First-principles data

interface between Pb(111) and WC-terminated W2C(110) (ζ-Fe2N type); r2SCAN+rVV10; work of interfacial separation per unit area 1.73 J m⁻²; work of adhesion Wad (at most 2γ_metal) 0.93 J m⁻²; wetting angle 0 deg; separation between the metal and substrate slabs 2.08 Å
TaC(100) (Fm-3m)/TiC(100) (Fm-3m) stack; r2SCAN+rVV10; interface separation energy 4.38 J m⁻²; shortest nearest-neighbour distance across the interface 2.16 Å; Φ(TaC) − Φ(TiC) -0.89 eV
interface between CuZn(110) and Ni2Si(100) (Co2Si type); r2SCAN+rVV10; work of interfacial separation per unit area 3.07 J m⁻²; work of adhesion Wad (at most 2γ_metal) 3.07 J m⁻²; wetting angle 26 deg; separation between the metal and substrate slabs 1.66 Å
Cmcm TaB(001) on P63/mmc MoTe2(0001); r2SCAN+rVV10 (remark: this method failed a lab check: work of separation); interface separation energy 1.23 J m⁻²
Al(001) on LaOCl(001) (matlockite structure); r2SCAN+rVV10 (remark: this method failed a lab check: a work of adhesion's change between two substrates); work of interfacial separation per unit area 0.26 J m⁻²; work of adhesion Wad (at most 2γ_metal) 0.26 J m⁻²; wetting angle 142 deg
Pt3Ge(112) (I4/mcm)/NbGa3(001) (I4/mmm) stack; r2SCAN+rVV10; interface separation energy 3.40 J m⁻²; shortest nearest-neighbour distance across the interface 2.40 Å; Φ(Pt3Ge) − Φ(NbGa3) 0.62 eV
Pm-3m CuAu3(110) on Pna21 CdP2(100); r2SCAN+rVV10 (remark: this method failed a lab check: work of separation); interface separation energy 1.65 J m⁻²
interface between Rh(001) and Zr-terminated CaZrO3(010) (orthorhombic perovskite type); r2SCAN+rVV10 (remark: this method failed a lab check: a work of adhesion's change between two substrates); work of interfacial separation per unit area 1.77 J m⁻²; work of adhesion Wad (at most 2γ_metal) 1.77 J m⁻²; wetting angle 115 deg
Cu3Au(110) (Pm-3m)/RbHoSe2(10-14) (R-3m) stack; r2SCAN+rVV10 (remark: this method failed a lab check: work of separation); interface separation energy 0.92 J m⁻²
Cr(110) (Im-3m)/HfO2(100) (P42/nmc) stack; r2SCAN+rVV10 (remark: this method failed a lab check: work of separation); interface separation energy 1.77 J m⁻²
ScPtSb(110) (F-43m)/In4Te3(010) (Pnnm) stack; r2SCAN+rVV10; interface separation energy 0.76 J m⁻²; shortest nearest-neighbour distance across the interface 2.69 Å; interface dipole 0.17 eV
MgF2(100) (P42/mnm)/PbSe(100) (Fm-3m) stack; r2SCAN+rVV10; interface separation energy 0.25 J m⁻²; shortest nearest-neighbour distance across the interface 2.98 Å; interface dipole 0.04 eV
interface between W(110) and Ni2Si(100) (Co2Si type); r2SCAN+rVV10; work of interfacial separation per unit area 4.54 J m⁻²; work of adhesion Wad (at most 2γ_metal) 4.54 J m⁻²; wetting angle 81 deg; separation between the metal and substrate slabs 1.80 Å
Pt2Si(101) (I4/mmm)/InBi(001) (P4/nmm) stack; r2SCAN+rVV10; interface separation energy 1.34 J m⁻²; shortest nearest-neighbour distance across the interface 2.73 Å; Φ(Pt2Si) − Φ(InBi) 0.58 eV
ZrSi2(021) (Cmcm)/RbTbSe2(10-14) (R-3m) stack; r2SCAN+rVV10 (remark: this method failed a lab check: work of separation); interface separation energy 0.51 J m⁻²
NiSi(011) (Pnma)/PtSe2(0001) (P-3m1) stack; r2SCAN+rVV10; interface separation energy 0.99 J m⁻²; shortest nearest-neighbour distance across the interface 2.36 Å; Φ(NiSi) − Φ(PtSe2) -0.12 eV